Simulation summary

Crystal & Symmetry & Case & Functional & Formation energy [eV per atom] & experiment \\
\hline
Gd3InC & Pm-3m & - & DFT (r2SCAN) & -0.55 & - \\
KTl2TaTe4 & I-42m & - & r2SCAN+rVV10 & -0.55 & - \\
Rb3Fe2Cl9 & No. 186 & - & HSE06+D3 & -1.71 & - \\
Ta3I7 & No. 205 & non-spin-polarized & rev-vdW-DF2 & -0.41 & - \\
KNb3Te6 & No. 189 & - & r2SCAN+rVV10 & -0.67 & - \\
SrGe3O6 & No. 163 & - & DFT (r2SCAN) & -1.93 & - \\
cubic perovskite KMgBr3 & - & - & hybrid DFT (HSE06) & -1.70 & - \\
SrMg2Cu3As3 & P4/nmm & - & hybrid DFT (HSE06) & -0.56 & - \\
VMn2Rh & No. 225 & - & DFT (PBE) & -0.15 & - \\
Ba(OH)2·H2O & No. 8 & - & DFT (r2SCAN) & -1.59 & Ba(OH)2(H2O) (phase not stated): formation enthalpy -298.4 kcal/mol (298 K) \\
Mn3GeN & No. 63 & - & DFT (PBE) & -0.23 & - \\
KNa2Ag2F5 & R-3m & - & r2SCAN+U & -2.21 & - \\